Calculated properties

Formula; Space group; Functional; Remark; ΔE_mix vs. I4/m Sr₂ZrTiO₆ and I4/m Pb₂ZrTiO₆ [meV per atom]
SrPbZrTiO₆; I4̄; MACE-MPA-0 (machine-learned potential); doubtful: the cell and its end members may not have kept one structure; -5.770